DFT results

[r2SCAN with semicore states] amorphous In-Ga-Zn-O (In:Ga:Zn = 2:1:3), In atom (bonded to 5 O at 2.01 to 2.32 Å), defect-free, quenched sample 2 (remark: such values missed their lab check, which had only other elements; a learned potential made the glass): C_Q(¹¹⁵In) = 258 MHz
[r2SCAN+rVV10] a-SiN:H with 20 at.% H (Si₄₄N₆₂H₂₆ model), reaction Si-H + CH3OH → Si-OCH3 + H2 of one molecule with one Si-H bond, at one 1.48 Å bond picked for a low transition state, with the attacked Si bonded to 1 H and 3 N, and the leaving H to 1 Si (remark: this method missed its lab check on reaction energies; the glass is a bond-switching model): ΔE_r (free gas + empty glass → reacted glass + free gaseous byproduct, < 0 if favorable) = -1.45 eV
[r2SCAN-D4//ωB97X-D3(BJ)] the gas-phase ion-pair formation e⁻ + Ta(SH) → Ta⁺ + SH⁻ + e⁻ (remark: not checked against measurements; a ground state's spin is unsure; an atom's spin-orbit lowering may be too small): thermodynamic threshold (T = 0 K) = 8.66 eV
[binary-encounter-Bethe (BEB) theory on Hartree-Fock orbitals with an ωB97M-V threshold] gaseous CH2FCF3, name: 1,1,1,2-tetrafluoroethane (remark: not checked against measurements; its ionization threshold is unsure): 15 eV total electron ionisation (EI) cross-section = 0.0688 Å², 20 eV total electron ionisation (EI) cross-section = 0.552 Å², 30 eV total electron ionisation (EI) cross-section = 2.63 Å², 50 eV total electron ionisation (EI) cross-section = 5.30 Å², 70 eV total electron ionisation (EI) cross-section = 6.53 Å², 100 eV total electron ionisation (EI) cross-section = 7.16 Å²
[RPBE//rev-vdW-DF2] the reaction Ir(acac)3* → Ir(acac)2* + acac* on Al/Ir-terminated IrAl(110), acac: acetylacetonate (remark: DFT didn't follow the whole path): transition-state energy referenced to the vapor-phase reactant = 2.42 eV
[HSE06] monoclinic HfO2 (P21/c), Rh on Hf's site, net spin 1 μB at charge -2 and 0 μB at charge -3, in a metastable form at charge -3 (remark: a lower electronic state was found; one vibration describes it poorly; such barriers missed their lab check, and real ones can be far lower): classical electron-capture energy barrier from the crossing of the configuration-coordinate curves, initial charge -2 = 0.19 eV, Marcus barrier for electron capture in charge state -2 = 0.11 eV
[PBE0-D3(BJ)//ωB97X-D3(BJ)] SiH(OH)₃ → SiH(OH)₂ + OH (gas phase) (remark: not checked against measurements): dissociation energy at 0 K = 5.54 eV
[rev-vdW-DF2] H-terminated Si(110) (apart from the reaction site), band of the Si-H stretch of SiH bonded to three Si (2 modes per cell) at the reacting site after the step Si2H6(g) → SiH3* + SiH3* (at two bonded surface atoms (bare Ge and bare Ge)), 1.3 nm² cell (remark: the product may have lower forms): mean length of the bonds involved in the stretch = 1.505 angstrom
[r2SCAN with half a core hole] low-density amorphous structure of InGaZnO₄ at 4.75 grams per cubic centimetre, mean spectrum of 8 random O atoms, defect-free, quenched sample 2, 1 eV broadening, energy scale calibrated to ZnO's measured peak (remark: such values missed their lab check; a learned potential made the glass): X-ray absorption onset E_onset at the O K edge (0.25 Mb criterion) = 531.89 eV, center of gravity of the O K-edge absorption from 528 to 548 eV = 538.79 eV, energy position E_max of the only O K-edge XAS maximum = 537.1 eV
[PBEsol] Ni5Al3 (Cmmm), Al on Ni's site paired with one Ni vacancy, with the a axis shorter than b (remark: the same calculation in r2SCAN missed its lab check on diffusion in compounds): migration energy E_m (∥ c) = 1.91 eV, defect formation energy plus migration barrier along the c axis, stoichiometric crystal at 300 °C = 3.30 eV, migration energy along c, referenced to the lowest-energy metastable state on the migration path = 1.86 eV
[DLPNO-CCSD(T)/CBS//B3LYP-D4 plus ωB97M-V/SMD solvation] aqueous reaction SiF3(OSiF3) + H2O → SiF3(OH) + SiF3(OH), undissociated molecules at 1 mol/L in pure water, no explicit solvent (remark: checked against only a few measurements): ΔG at 25 °C = -11.4 kJ/mol
[a collision-limit estimate on ωB97M(2)//PBE0-D3(BJ)] gas-phase reaction [AlH2Et]2 → 2 AlH2Et (remark: not checked against measurements): log10 of the upper-bound first-order rate constant (s⁻¹) in the high-pressure limit at 200 °C = 3.8, log10 of the upper-bound first-order rate constant (s⁻¹) in the high-pressure limit at 300 °C = 6.6, log10 of the upper-bound first-order rate constant (s⁻¹) in the high-pressure limit at 400 °C = 8.6
[rev-vdW-DF2] the reaction Ru(dmbd)(CO)3(g) + 6 Al(CH3)3(g) → RuAl6(s) + dmbd(g) + 3 CO(g) + 18 CH3(g), dmbd: 2,3-dimethylbutadiene (remark: this method missed its lab check, putting depositions too far uphill): reaction energy (electronic) = 32.86 eV, reaction free energy ΔG(T = 200 °C, p_i = 1 bar for each gas) = 21.63 eV, reaction free energy ΔG(T = 300 °C, p_i = 1 bar for each gas) = 19.64 eV, reaction free energy ΔG(T = 400 °C, p_i = 1 bar for each gas) = 17.68 eV
[r2SCAN+rVV10 on r2SCAN geometries] K atom inserted into amorphous InGaZnO₄, Fermi level at mid-gap (remark: not checked against measurements; a learned potential made the glass): lowest-energy charge state = 1 e
[r2SCAN on r2SCAN+rVV10 geometries] 2H-MoSe2 (P63/mmc) with Cl on 6.25% of the Se sites (2.0×10²¹ cm⁻³), bulk layered crystal, periodic array of neutral dopants, at the undoped r2SCAN+rVV10 lattice, no spin-orbit coupling (remark: not checked against measurements): net magnetic moment per dopant = 0.90 μB, local magnetic moment of Cl = 0.04 μB, local magnetic moment on the neighbors of Cl = 0.97 μB
[r²SCAN] ZnO (P63mc) at a doping level of 2.6×10²¹ cm⁻³ (6.25% substitution of Zn by Si), periodic array of neutral dopants, at the undoped r2SCAN lattice, site symmetry 3m (remark: not checked against measurements): mean bond distance between the silicon atom and its first neighbours = 1.654 angstrom, shortest bond length around Si = 1.652 angstrom, maximum nearest-neighbour distance of Si = 1.662 angstrom, distance of Si from the ideal lattice position = 0.04 angstrom, average nearest-neighbor distance of the replaced atom in the undoped crystal = 1.973 angstrom